| Crystal | System | Method | Remark | Result |
|---|---|---|---|---|
| transition state for diffusion of N into the Al-terminated γ-TiAl(110) surface | indices of the four-atom cell, 1.5 N atoms/nm², between its most stable site up to 2.15 Å deep and that 2.15 to 5 Å deep | rev-vdW-DF2 | - | z(N) − z(top atoms of clean surface) -4.27 Å; shortest N–Al distance 1.83 Å; shortest N–Ti distance 1.88 Å; net Bader charge of N -1.98 e |
| interstitial nitrogen just below the silicon-terminated (10-12) surface of NbSi<sub>2</sub> | 4.9 N/nm² adlayer (5 per cell), weakest-bound atom placed in its most stable position at most 2.15 Å beneath the surface, all others adsorbed | rev-vdW-DF2 | - | z(N) − z(top atoms of clean surface) -0.77 Å; shortest N–Si distance 1.82 Å; shortest N–Nb distance 2.00 Å; distance between N and its nearest N neighbour in the adsorbed layer 2.71 Å; net Bader charge of N -1.88 e |
| interstitial nitrogen just below the Co/Si-terminated (100) surface of CoSi | least strongly bound atom of the N adlayer (10.3 nm⁻², 8 per cell), lowest-energy site at a depth of 2.15 to 4.3 Å, other adatoms remaining on the surface | rev-vdW-DF2 | a whole plane shifted sideways, so it may depend on the slab's size; metastable, as a structure with a displaced host atom lies over 1 eV lower | z(N) − z(top atoms of clean surface) -2.61 Å; shortest N–Si distance 1.79 Å; shortest N–Co distance 1.88 Å; distance between N and its nearest N neighbour in the adsorbed layer 3.36 Å; net Bader charge of N -1.78 e |
| subsurface interstitial N in stepped Mo(321) | 5.4 N/nm² adlayer (3 per cell), weakest-bound atom placed in its most stable position at most 2.15 Å beneath the surface, all others adsorbed | rev-vdW-DF2 | - | z(N) − z(top atoms of clean surface) -1.76 Å; shortest N–Mo distance 1.98 Å; distance between N and its nearest N neighbour in the adsorbed layer 2.95 Å; net Bader charge of N -1.42 e |
| subsurface interstitial N under the Si/Ti-terminated Ti5Si3(0001) surface | the most weakly bound atom of an adsorbed layer of 4.2 N atoms/nm² (2 per cell), with the others left on the surface, most stable site up to 2.15 Å deep | rev-vdW-DF2 | - | z(N) − z(top atoms of clean surface) -1.39 Å; shortest N–Ti distance 2.10 Å; distance between N and its nearest N neighbour in the adsorbed layer 2.78 Å; net Bader charge of N -1.70 e |
| TS for inward diffusion of N into the stepped Ir(211) surface | most weakly held atom of an adsorbed N layer, 5.5 atoms per nm² (4 per cell), remainder left on the surface, between the shallow (≤ 2.15 Å) and deeper (2.15–4.3 Å) minima, both lowest-energy sites | rev-vdW-DF2 | - | z(N) − z(top atoms of clean surface) -3.00 Å; shortest N–Ir distance 1.85 Å; distance between N and its nearest N neighbour in the adsorbed layer 4.49 Å; net Bader charge of N -0.79 e |
| interstitial nitrogen just below the Ni/Si-terminated (010) surface of NiSi | axis convention b < a < c, θ(N) = 1.7 nm⁻², preferred site 0–2.15 Å deep | rev-vdW-DF2 | a host atom moved far off its site; metastable, as a structure with a displaced host atom lies lower | z(N) − z(top atoms of clean surface) -0.45 Å; shortest N–Si distance 1.73 Å; shortest N–Ni distance 1.97 Å; net Bader charge of N -1.78 e |
| subsurface interstitial N in stepped Rh(211) | least strongly bound atom of the N adlayer (9.9 nm⁻², 7 per cell), lowest-energy site at a depth of 2.15 to 4.3 Å, other adatoms remaining on the surface | rev-vdW-DF2 | metastable, as a structure with another adatom moved lies lower | z(N) − z(top atoms of clean surface) -2.93 Å; shortest N–Rh distance 1.87 Å; distance between N and its nearest N neighbour in the adsorbed layer 4.25 Å; net Bader charge of N -0.72 e |